First-principles data

When the (110) surface of AuCuIn in I4mm (9.6 Å film) is calculated with SCAN (remark: doubtful: it includes the strain energy of another functional's geometry), the surface energy is 0.6 J/m². We ran SOGGA on a (110)-oriented surface of Ti2NbPd in P4/mmm, tetragonal (4.5 Å film) (remark: doubtful: it includes the strain energy of another functional's geometry) and found that its surface energy is 2.2 J/m².